Computed values

formula  system  functional  remark  quadrupole coupling C_Q of ⁶⁷Zn [MHz]  field-gradient asymmetry η
amorphous indium-zinc oxide (1:3 In:Zn)  Zn atom (bonded to 4 O; to 5 O without the defect; 2.74 Å from the defect) at interstitial H (charge -1; as H on metal; nearest metals Zn at 1.7 Å, Zn at 1.8 Å, In at 2.7 Å, Zn at 2.7 Å and Zn at 2.9 Å)  r²SCAN  such values missed their lab check; a learned potential made the glass; usually not the lowest form at this charge; the sign means little, as η is near 1  26.2  0.91